Computed values

| Formula | Symmetry | System | Functional | Remark | Result | experiment |
|---|---|---|---|---|---|---|
| ordered Hf0.5Ti0.5O2 | C2/m | +1.2% biaxial strain in the (001) plane | GGA-PBEsol | doubtful | strain energy Es 3.067 meV per atom | - |
| AlB2-type niobium diboride | P6/mmm | - | r²SCAN | - | elastic Debye temperature θD 854.1 K | Debye temperature = 701 K |